- HgMg5Se4Te2 in P3m1: WC ΔEf -0.95 eV per atom
- Y2NbCu6 in P6/mmm: DFT (PBEsol) ΔEf -0.04 eV per atom
- PdCuPTe2 in Cmc21: hybrid DFT (HSE06) (remark: doubtful: it includes the strain energy of another functional's geometry) ΔEf -0.21 eV per atom
- TiMoCo6 in P-6m2: DFT (PBEsol) ΔEf -0.21 eV per atom
- LiAl2NbO6 in R3: RPA@r2SCAN (remark: doubtful: it includes the strain energy of another functional's geometry) ΔEf -2.96 eV per atom
- Ti5ZnGa2 in I4/mmm: DFT (PBEsol) ΔEf -0.33 eV per atom
- MgCdSi2As4 in I-4: PBEsol+D3 ΔEf -0.21 eV per atom
- Ba3V2O7 in I4/mmm, spins ferromagnetic: DFT (PBEsol) (remark: doubtful) ΔEf -2.84 eV per atom
- Zr2Ir2InAl in P-6m2: hybrid DFT (HSE06) (remark: doubtful: it includes the strain energy of another functional's geometry) ΔEf -0.77 eV per atom
- BaSrHg2P2 in P-3m1: MACE-MPA-0 (machine-learned potential) ΔEf -0.55 eV per atom
- Y3Ni2Ag3 in P-62m: DFT (PBEsol) ΔEf -0.37 eV per atom
- Sc2SeTe2 in R-3m: r2SCAN+rVV10 ΔEf -1.56 eV per atom
- Zn2SnSe4 in I-42m: DFT (PBEsol) ΔEf -0.50 eV per atom
- LaTiO3 in P63/mmc: SevenNet-0 (machine-learned potential) ΔEf -3.13 eV per atom
- KNa2Pb2Cl8 in P-1: DFT (r2SCAN) ΔEf -1.55 eV per atom
- Ti2IrPtNi2Zn2 in P-4m2: DFT (PBEsol) ΔEf -0.58 eV per atom